DFT results

At the r²SCAN+U (on a learned potential's structures, which DFT didn't relax again where its forces were small, with any size correction from that potential's own relaxations) level, angelellite (Fe4O3(AsO4)2) in P-1 (remark: here with no correction for the supercell's size) shows a migration barrier for O by vacancies along the easiest path of 2.18 eV.
At the r²SCAN level, a TiNb5C5(20-1) slab in C2/m shows a surface energy of 1.9 J/m².
According to r²SCAN, the (001) surface of CsLu2CuSe4 in Cmcm has a surface energy of 0.4 J/m².
At the r²SCAN level, Ni5Ir6 in P-1 shows a bulk modulus of 292 GPa.
According to r²SCAN, a neutral O vacancy in MnFeTi2O6 in P1 (O-rich) has a formation energy of 5.6 eV.
According to the study of doping limits (r²SCAN+rVV10, against HSE06's band edges), rock-salt barium telluride in Fm-3m has a p-type doping limit above the valence-band top of -0.41 eV and a n-type doping limit below the conduction-band bottom of -1.388 eV.
According to r²SCAN, Lu3Pt5 in P-62m has a volume of 19 Å³ per atom.
At the r²SCAN level, a Mn3Pt5(111) slab in Cmmm shows a work function of 4.6 eV.
According to r²SCAN+rVV10, Zr2As3Se in P4mm has an elongation of the equilibrium shape of 1, a flatness of the equilibrium shape of 1.2, a mean surface energy of the equilibrium shape of 0.92 J/m², a formation energy of a 5 nm particle of -0.965 eV per atom and a sphericity of the equilibrium shape of 0.88.
At the r²SCAN+rVV10 level, Cu2CdSiSe3S in Cm shows a formation energy of -0.5 eV per atom.
According to r²SCAN, LiAlGeSe4 in I-4 has a bulk modulus of 29 GPa.
At the vdW-DF-cx level, 1T-platinum diselenide shows a density of 9.76 g/cm³, an energy above competing phases of -94 meV/atom and a states at Fermi level of 0.27 per eV per atom. Experimentally, it has a density of 9.53 g/cm³.
According to r²SCAN, KAg5Cd7 in Imm2 has a bulk modulus of 62 GPa.
At the LDA level, YMgGe in P-62m shows a magnetic moment of 0.0 μB per atom.
According to r²SCAN+rVV10, C6Te2F12 in P21/c has a calculated least direct gap of 2.16 eV.
At the r²SCAN+rVV10 level, Sb2OF8 in C2/c shows a density of 4.80 g/cm³, an energy above competing phases of 7 meV/atom and a cohesive energy of 3.73 eV/atom.
At the r²SCAN level, ZrNi4Au in F-43m shows a shear modulus of 96 GPa and a Young's modulus of 248 GPa.
At the r²SCAN+rVV10 level, RbCeTe2 in R-3m shows a bulk modulus of 29 GPa.
At the HSE06 level, Hf3O3N2 in Cmcm shows a magnetic moment of 0.0 μB per atom.
At the HSE06 level, delafossite LuAgO2 in R-3m shows a calculated least direct gap of 4.38 eV and a calculated band gap with spin-orbit coupling of 3.47 eV.
According to r²SCAN+rVV10, Cd3ZnTe4 in I-42m has a formation energy of -0.5 eV per atom.
At the r²SCAN level, MoGaGe in P3_212 shows a magnetic moment of 0.0 μB per atom.
At the r²SCAN level, BaCu2O2 in I4_1/amd shows a formation energy of -1.5 eV per atom.
At the r²SCAN level, CaGaAlSe4 in P4/nbm shows a density of 4.25 g/cm³, an energy above competing phases of 14 meV/atom and a cohesive energy of 3.94 eV/atom.